Crystal & Case & Theory & Remark & Result \\
\hline
α-cristobalite SiO$_2$(101) with 4.9 × 10¹⁴ F atoms per cm² & ligand transfer F* + Htfac → tfac* + HF (tfac = trifluoroacetylacetonate), which hands tfac to a top Si atom (originally bonded to 3 O and 1 F), surface area of 1.63 nm² per cell & rev-vdW-DF2//r²SCAN+rVV10 & r2SCAN+rVV10 missed its lab check on barriers; the product has a lower form & overall barrier height with desorption, max(E$_j$ − E$_i$) for state j after state i 1.48 eV \\
fluorinated α-Al2O3(0001), with 15.3 F per nm² & ligand transfer F* + TaCl5 → Cl* + TaFCl4, which hands Cl to a top Al atom (originally bonded to 3 O and 3 F), 1.37 nm² cell & r²SCAN+rVV10 & this method missed its lab check on barriers; a lower path may exist; a surface atom is also pulled from its site; the product has a lower form & overall barrier height with desorption, max(E$_j$ − E$_i$) for state j after state i 2.92 eV \\
sixfold-coordinated site on GaF$_3$(01$\bar{1}$2) & ligand transfer F* + SiHCl(CH3)2 → Cl* + SiHF(CH3)2, which hands Cl to a top Ga atom (originally bonded to 6 F), surface area of 2.01 nm² per cell & ωB97M-V//r²SCAN+rVV10 & r2SCAN+rVV10 missed its lab check on barriers; a lower path may exist; a more strongly bound state lies off this path & overall barrier height with desorption, max(E$_j$ − E$_i$) for state j after state i 1.33 eV \\
OH-terminated anatase TiO$_2$(001) with 4.7 terminal OH groups per nm² & reaction O-H* + ZrCp(NMe2)3 → O-Zr(C5H5)(NMe2)2* + HNMe2 (first ligand exchange), A = 1.28 nm² per surface cell & HSE06-D3(BJ)//r²SCAN+rVV10 & r2SCAN+rVV10 missed its lab check on barriers; no saddle was found; the barrier from the intact adsorbed state is unknown & overall kinetic barrier for reaction and desorption (largest cumulative climb between any state and a later one) 0.11 eV \\
B diffusion toward the bulk at the (100) face of Ni in its ferromagnetic state & B coverage 1.8 atoms/nm², from the most stable surface site to the most stable subsurface site up to 2.15 Å deep & BEEF-vdW on rescaled rev-vdW-DF2 geometries & not checked against measurements & overall energy barrier without zero-point correction 0.80 eV \\
fluorinated β-Ga2O3(010), with 11.6 F per nm² & ligand transfer F* + AlCl3 → Cl* + AlFCl2, which hands Cl to a top Ga atom (originally bonded to 3 F and 2 O), 1.37 nm² cell & RPBE//r²SCAN+rVV10 & r2SCAN+rVV10 missed its lab check on barriers; a higher saddle may lie on the way; a more strongly bound state lies off this path; the surface is metastable, as it has a lower form & overall barrier height with desorption, max(E$_j$ − E$_i$) for state j after state i 1.03 eV \\
oxygen ingress at the Al/Ru-terminated (110) face of RuAl & 10.5 at./nm² of adsorbed O (8 per simulation cell), surface-to-subsurface migration of the weakest-bound atom between its most stable sites, final depth up to 2.15 Å, others as surface spectators & rev-vdW-DF2 & not checked against measurements; the saddle leads to a state with another adatom moved & overall energy barrier without zero-point correction 1.18 eV; ZPE correction to E$_a$ -0.02 eV; frequency prefactor evaluated at 300 °C 6.7e+12 s⁻¹ \\
fluorine ingress at the Al/Co-terminated (110) face of CoAl & the most weakly bound atom of an adsorbed layer of 10.3 F atoms/nm² (7 per cell), with the others left on the surface, from its most stable site on the surface to that 2.15 to 4.3 Å deep & BEEF-vdW on rescaled rev-vdW-DF2 geometries & not checked against measurements; magnetic, but relaxed without spin; metastable, as a structure with another adatom moved lies lower; the saddle leads to a state with another adatom moved & overall energy barrier without zero-point correction 4.06 eV \\
F out-diffusion at Al-terminated Al$_3$Ti(110) & least strongly bound atom of the F adlayer (5.7 nm⁻², 4 per cell), from its lowest-energy site within 2.15 Å below the surface to its lowest-energy adsorption site, other adatoms remaining on the surface & RPBE on rescaled rev-vdW-DF2 geometries & not checked against measurements; a lower route may have been missed & overall energy barrier without zero-point correction 1.15 eV \\
H-passivated Ge(001)-(2×1) & reaction GeH3(g) + H* → GeH4(g) (abstraction by a radical) at a surface Sn atom next to Ge, A = 2.56 nm² per surface cell & HSE06-D3(BJ)//r²SCAN+rVV10 & r2SCAN+rVV10 missed its lab check on barriers; no saddle was found & overall kinetic barrier for reaction and desorption (largest cumulative climb between any state and a later one) 0.24 eV \\
fluorinated rutile SnO2(110), with 9.3 F per nm² & ligand transfer F* + Sn(acac)2 → acac* + SnF(acac), which hands acac to a top Sn atom (originally bonded to 5 O and 1 F), 1.29 nm² cell & rev-vdW-DF2//r²SCAN+rVV10 & r2SCAN+rVV10 missed its lab check on barriers; a higher saddle may lie on the way; a lower path may exist; a structure isn't fully relaxed; its electronic state is in doubt; sensitive to the slab's thickness; the saddle may be that of another motion & overall barrier height with desorption, max(E$_j$ − E$_i$) for state j after state i 3.89 eV \\
hydroxylated wurtzite ZnO(10-10), with 3.0 terminal OH, 3.0 bridging OH and 3.0 H2O per nm² & reaction O-H* + SiH2(NEt2)2 → O-SiH2(NEt2)* + HNEt2 (first ligand exchange), 1.34 nm² cell & HSE06-D3(BJ)//r²SCAN+rVV10 & r2SCAN+rVV10 missed its lab check on barriers; a higher saddle may lie on the way; a lower path may exist; the path ends above the lowest product, and the step's own rise may be far lower & overall kinetic barrier for reaction and desorption (largest cumulative climb between any state and a later one) 1.03 eV \\
O penetration into Rh(111) & 14.2 at./nm² of adsorbed O (8 per simulation cell), surface-to-subsurface migration of the weakest-bound atom between its most stable sites, final depth up to 2.15 Å, others as surface spectators & rev-vdW-DF2 & not checked against measurements; the saddle leads to a state with a displaced host atom & overall energy barrier without zero-point correction 2.50 eV; ZPE correction to E$_a$ -0.05 eV; frequency prefactor evaluated at 300 °C 1.3e+13 s⁻¹ \\
sixfold-coordinated site on ScF$_3$(100) & ligand transfer F* + SiCl4 → Cl* + SiFCl3, which hands Cl to a top Sc atom (originally bonded to 6 F), surface area of 1.62 nm² per cell & r²SCAN+rVV10 & this method missed its lab check on barriers; a more strongly bound state lies off this path & overall barrier height with desorption, max(E$_j$ − E$_i$) for state j after state i 0.66 eV \\
out-diffusion of F toward the Ni-terminated δ-Ni$_2$Si(100) surface & axis convention b < a < c, θ(F) = 1.9 nm⁻², hop from the preferred site 0–2.15 Å deep to the preferred adsorption site & rev-vdW-DF2 & not checked against measurements; the saddle leads to a state with a displaced host atom & overall energy barrier without zero-point correction 0.39 eV \\
hydrogen-terminated silicon (110) with one Si-H bond per top-layer atom & etch step (*Si)(*SiH)2SiH + F2(g) → (*Si)(*SiH)2SiF + HF(g) (F2 replacing H), simulation cell of 1.25 nm² & HSE06-D3(BJ)//r²SCAN+rVV10 with a CCSD(T) cluster correction & r2SCAN+rVV10 missed its lab check on barriers; a lower path may exist; for an etchant aimed at that atom, though a free one may go elsewhere; no saddle was found; the molecule's second half may instead land elsewhere or escape & overall barrier height (greatest energy of any state above any preceding one, desorption steps included) 0.09 eV \\
inward diffusion of N at the ferromagnetic Co(0001) surface & the most weakly bound atom of an adsorbed layer of 4.2 N atoms/nm² (2 per cell), with the others left on the surface, from its most stable site on the surface to that up to 2.15 Å deep & rev-vdW-DF2 & not checked against measurements; a lower route may have been missed & overall energy barrier without zero-point correction 1.46 eV; ZPE correction to E$_a$ 0 eV; frequency prefactor evaluated at 300 °C 5.9e+12 s⁻¹ \\
oxygen ingress at the Si/Ti-terminated (0001) face of Ti$_5$Si$_3$ & 4.2 at./nm² of adsorbed O (2 per simulation cell), surface-to-subsurface migration of the weakest-bound atom between its most stable sites, final depth up to 2.15 Å, others as surface spectators & RPBE on rescaled rev-vdW-DF2 geometries & not checked against measurements; the saddle leads to a state with another adatom moved & overall energy barrier without zero-point correction 1.21 eV \\
S out-diffusion at Si-terminated Mo$_3$Si(110) & S areal density 1.5 nm⁻², from the energetically preferred site 2.15–4.3 Å below the surface to that in the top 2.15 Å & BEEF-vdW on rescaled rev-vdW-DF2 geometries & not checked against measurements; metastable, as a structure with a displaced host atom lies over 1 eV lower & overall energy barrier without zero-point correction 0.93 eV \\
F penetration into Cu(100) & the most weakly bound atom of an adsorbed layer of 10.2 F atoms/nm² (6 per cell), with the others left on the surface, from its most stable site on the surface to that 2.15 to 4.3 Å deep & RPBE on rescaled rev-vdW-DF2 geometries & not checked against measurements; a lower route may have been missed; the saddle leads to a state with another adatom moved & overall energy barrier without zero-point correction 2.39 eV \\
N out-diffusion at Al-terminated Al$_3$Ta(110) & N areal density 1.4 nm⁻², from the energetically preferred site 2.15–5 Å below the surface to that in the top 2.15 Å & BEEF-vdW on rescaled rev-vdW-DF2 geometries & not checked against measurements & overall energy barrier without zero-point correction 1.02 eV \\
α-AlF$_3$(01$\bar{1}$2) (CN = 5 site) & ligand transfer F* + SiBr4 → Br* + SiFBr3, which hands Br to a top Al atom (originally bonded to 5 F), surface area of 1.92 nm² per cell & ωB97M-V//r²SCAN+rVV10 & r2SCAN+rVV10 missed its lab check on barriers; a more strongly bound state lies off this path; the ligand ends on another atom & overall barrier height with desorption, max(E$_j$ − E$_i$) for state j after state i 0.49 eV \\
H/Ge(100)-(2×1) with H-Ge-Ge-H dimers & etch step (*Ge)2(*GeH)Ge• + Br2(g) → (*Ge)2(*GeH)GeBr + Br(g) (the dangling bond taking Br from Br2), simulation cell of 1.28 nm² & HSE06-D3(BJ)//r²SCAN+rVV10 & this method missed its lab check on barriers; no saddle was found; other bonds change too; semilocal DFT tends to lower or remove radicals' barriers & overall barrier height (greatest energy of any state above any preceding one, desorption steps included) 1.21 eV \\
bixbyite Y$_2$O$_3$(111) with a bridging hydroxyl coverage of 3.1 OH/nm² & reaction OH* + aniline → NHPh* + H2O (surface group's replacement), A = 1.94 nm² per surface cell & r²SCAN+rVV10 & not checked against measurements; a higher saddle may lie on the way; the path ends above the lowest product, and the step's own rise may be far lower; the product isn't quite the equation's & overall kinetic barrier for reaction and desorption (largest cumulative climb between any state and a later one) 2.12 eV \\
glassy HfF$_4$ & ligand transfer F* + SiCl2(CH3)2 → Cl* + SiFCl(CH3)2, which hands Cl to a top Hf atom (originally bonded to 6 F), surface area of 1.39 nm² per cell & RPBE//r²SCAN+rVV10 & r2SCAN+rVV10 missed its lab check on barriers; a more strongly bound state lies off this path; one site of one small amorphous model & overall barrier height with desorption, max(E$_j$ − E$_i$) for state j after state i 0.95 eV \\
LaF$_3$ (0001) surface & ligand transfer F* + SiFCl3 → Cl* + SiF2Cl2, which hands Cl to a top La atom (originally bonded to 9 F), surface area of 1.33 nm² per cell & r²SCAN+rVV10 & this method missed its lab check on barriers; a lower path may exist; a more strongly bound state lies off this path; other bonds change too & overall barrier height with desorption, max(E$_j$ − E$_i$) for state j after state i 0.48 eV \\
outward migration of hydrogen at Mo(100) & H coverage 1.3 nm⁻², lowest-energy subsurface site (depth ≤ 2.15 Å) → lowest-energy adsorption site & r²SCAN+rVV10 on rescaled rev-vdW-DF2 geometries & the same calculation in rev-vdW-DF2 missed its lab check & overall energy barrier without zero-point correction 0.19 eV \\
δ-ZnCl2(100) & ligand transfer Cl* + Sn(acac)2 → acac* + SnCl(acac), which hands acac to a top Zn atom (originally bonded to 4 Cl), 1.82 nm² cell & RPBE//r²SCAN+rVV10 & r2SCAN+rVV10 missed its lab check on barriers; a lower path may exist; includes a rearrangement after desorption; no saddle was found & overall barrier height with desorption, max(E$_j$ − E$_i$) for state j after state i 1.95 eV \\